## monoclinic GaY₃Zn₂ (C2/m)
DFT (PBEsol) results
volume per atom: 21.9 A^3/atom

## orthorhombic ordered In₀.₈Al₀.₂P₀.₈Sb₀.₂ (Imm2)
r2SCAN meta-GGA results
effective mass of electrons: 0.09 mₑ